We ran GGA-PBEsol on a neutral Si monovacancy (V_Si) in trigonal Ca3Fe3Si2SbO14 (P321) (46-atom simulation cell) (remark: not the ground state; doubtful) and found that its net spin moment of the cell is 26 μB and its largest spin moment on one atom is 3.700 μB.

We ran GGA-PBEsol on Ca-site Bi (Bi_Ca) in monoclinic calcium monoaluminate (P2_1/m) (1 out of 4) and found that its net spin moment of the cell is 1 μB and its largest spin moment on one atom is 0.181 μB.

We ran r²SCAN on Ni-site Sn (Sn_Ni) in wolframite-type nickel(II) molybdate (P2/c) (1 out of 4) (remark: not the ground state) and found that its net spin moment of the cell is 4 μB and its largest spin moment on one atom is 1.593 μB.

We ran SOGGA on Cu-site Zn (Zn_Cu) in trigonal CsCu3O2 (P-3m1) (1 out of 18) and found that its net spin moment of the cell is 1.002 μB and its largest spin moment on one atom is 0.128 μB.

When Ir-site Fe (Fe_Ir) (next to 3 Ce and 6 Sn) in hexagonal CeIrSn (P-62m) (1 out of 9) is calculated with GGA-PBEsol, the net spin moment of the cell is 0.000 μB and the largest spin moment on one atom is 0.000 μB.

We ran LDA on a neutral Al monovacancy (V_Al) in orthorhombic AlB4N5 (Imm2) (50-atom simulation cell) and found that its net spin moment of the cell is 1 μB and its largest spin moment on one atom is 0.415 μB.

When Nb substituting for Y (site 1 of 2) in cubic Y2O3 (Ia-3) (1 in 16) is calculated with r²SCAN, the net spin moment of the cell is 2 μB.

We ran GGA-PBEsol on Zr-site Re (Re_Zr) in c-trizirconium tetranitride (1 out of 12) (remark: doubtful: the moment doesn't fit the electron count, so bands are partly filled on this k-mesh) and found that its net spin moment of the cell is 0.852 μB and its largest spin moment on one atom is 0.312 μB.

When In substituting for Mn in BaSrMnO4 (I4mm) (1 in 4) is calculated with r²SCAN, the net spin moment of the cell is 2.07 μB and the largest spin moment on one atom is 2.562 μB.

We ran GGA-PBEsol on Ge-site Al (Al_Ge) in tetragonal La2GeMoO8 (I-4) (1 out of 5) and found that its net spin moment of the cell is 1 μB and its largest spin moment on one atom is 0.162 μB.

When Y-site Nb (Nb_Y) in perovskite yttrium orthoscandate (x_Nb = 12.5%) is calculated with GGA-PBEsol, the net spin moment of the cell is 2 μB and the largest spin moment on one atom is 1.010 μB.

We ran LDA on a neutral Mo monovacancy (V_Mo) (site 4 of 4) in trigonal Mo4S7Te (P3m1) (36-atom simulation cell) (remark: doubtful) and found that its net spin moment of the cell is 0.001 μB.

When a neutral Al monovacancy (V_Al) in tetragonal In2GaAl2N5 (I-4m2) (50-atom simulation cell) is calculated with r2SCAN+D4, the net spin moment of the cell is 3 μB and the largest spin moment on one atom is 0.606 μB.

We ran DSH on Zn-site Ni (Ni_Zn) in cubic zinc telluride (1 out of 27) and found that its net spin moment of the cell is 2 μB and its largest spin moment on one atom is 1.785 μB.

We ran GGA-PBEsol on In-site Sn (Sn_In) (next to 3 P and 1 Sb) in trigonal In3GaP2Sb2 (P3m1) (x_Sn = 8.33%) (remark: doubtful: the moment doesn't fit the electron count, so bands are partly filled on this k-mesh) and found that its net spin moment of the cell is 0.559 μB and its largest spin moment on one atom is 0.087 μB.

When Zn substituting for Ag in AgBC4N4 (P-43m) (25% Zn) is calculated with GGA-PBEsol, the net spin moment of the cell is 1 μB and the largest spin moment on one atom is 0.029 μB.